Computed values

Task: estimate the LAK + Boltzmann transport with a constant mean free path result for fluorite-type Al2Au (r2SCAN-optimized geometry) (remark: the same calculation in r2SCAN missed its lab check).
Answer: single-band carrier concentration at 295 K from the absolute value of the mean RH 3.17 ×10²² cm⁻³ and Hall-effect mobility at 295 K per nm of carrier mean free path 1.93 cm2/V·s

Task: estimate the r2SCAN + Boltzmann transport with a constant mean free path result for Sn3CuZr5 in P63/mcm (r2SCAN-optimized geometry) (remark: this method missed its lab check; may not be converged; the bands' parts of the mean Hall coefficient nearly cancel, so unequal scattering could change even its sign; so anisotropic that a polycrystal's value can lie far from the mean).
Answer: single-band carrier concentration at 295 K from the absolute value of the mean RH 4.39 ×10²² cm⁻³ and Hall-effect mobility at 295 K per nm of carrier mean free path 0.696 cm2/V·s

Task: estimate the r2SCAN + spin-orbit coupling + Boltzmann transport with a constant mean free path result for AuNi3Si6 in R-3m (r2SCAN-optimized geometry) (remark: the same calculation in r2SCAN missed its lab check; so anisotropic that a polycrystal's value can lie far from the mean).
Answer: single-band carrier concentration at 295 K from the absolute value of the mean RH 2.66 ×10²² cm⁻³ and Hall-effect mobility at 295 K per nm of carrier mean free path 1.31 cm2/V·s

Task: estimate the r2SCAN + spin-orbit coupling + Boltzmann transport with a constant mean free path result for LuCu2Si2 in I4/mmm (r2SCAN structure) (remark: the same calculation in r2SCAN missed its lab check).
Answer: single-band carrier concentration at 295 K from the absolute value of the mean RH 2.77 ×10²² cm⁻³ and Hall-effect mobility at 295 K per nm of carrier mean free path 1.24 cm2/V·s

Q: What does LAK + Boltzmann transport with a constant mean free path give for vulcanite CuTe in Pmmn (crystal structure from r²SCAN, cell edges a, b, c in order of increasing length) (remark: the same calculation in r2SCAN missed its lab check; without dispersion, so weakly bound layers or chains may lie too far apart; the lattice has imaginary phonons at 295 K in one or more functionals; so anisotropic that a polycrystal's value can lie far from the mean; numerically unsure, as it hardly conducts in one direction)?
A: The single-band carrier concentration at 295 K from the absolute value of the mean RH is 7.46 ×10²² cm⁻³.

Task: estimate the HSE06 + Boltzmann transport with a constant mean free path result for C49 TiSi2 (r²SCAN geometry, a < c < b setting) (remark: the same calculation in r2SCAN missed its lab check; so anisotropic that a polycrystal's value can lie far from the mean).
Answer: single-band carrier concentration at 295 K from the absolute value of the mean RH 2.02 ×10²² cm⁻³ and Hall-effect mobility at 295 K per nm of carrier mean free path 1.32 cm2/V·s

Q: What does LAK + Boltzmann transport with a constant mean free path give for BeTa2 in I4/mcm (r2SCAN-optimized geometry) (remark: the same calculation in r2SCAN missed its lab check)?
A: The single-band carrier concentration at 295 K from the absolute value of the mean RH is 2.13 ×10²² cm⁻³ and the Hall-effect mobility at 295 K per nm of carrier mean free path is 2.24 cm2/V·s.

Task: estimate the r2SCAN + Boltzmann transport with a constant mean free path result for NiTaAs in Pnma (r²SCAN geometry, b < a < c setting) (remark: this method missed its lab check; the bands' parts of the mean Hall coefficient nearly cancel, so unequal scattering could change even its sign).
Answer: single-band carrier concentration at 295 K from the absolute value of the mean RH 0.259 ×10²² cm⁻³ and Hall-effect mobility at 295 K per nm of carrier mean free path 4.92 cm2/V·s